formula, system, functional, remark, defect formation energy E^f[X^q] for q = -1 [eV]
V_O filled by one H in amorphous InGaZnO4 (cooling rate = 270 K/ps), "site-averaged, Fermi level at the conduction band minimum (n-type limit), ½O2 and ½H2 references", DFT-r2SCAN, "a learned potential made the glass; not checked against measurements; some of its traps are shallow in r2SCAN, and may ionise in a larger cell", 4.64